With ωB97M-V/SMD//B3LYP-D4, we obtain for the second intermediate in the aqueous cleavage of the Si-Si bond of SiH(SiH3)(OH)-SiH3 (a cluster model of silicon) by OH⁻ with N(CH3)4⁺ (3 further explicit waters, etchant at 1 mol/L, its parts already together, associative path; at this point: with the bond broken and a new group on the center) a central Si atomic charge (IAO) of 1.21 e and an IAO charge on the leaving Si of -0.27 e. Calculations on the second intermediate in the aqueous cleavage of the Si-Si bond of SiF3-SiH3 (a cluster model of silicon) by water (helped by NH3) (3 further explicit waters, etchant at 1 mol/L, associative path; at this point: with the bond broken and a new group on the center) with ωB97M-V/SMD//B3LYP-D4 yield a central Si atomic charge (IAO) of 2.11 e, an IAO charge on the leaving Si of -0.29 e and a Si-O WBO (newly formed bond) of 0.87.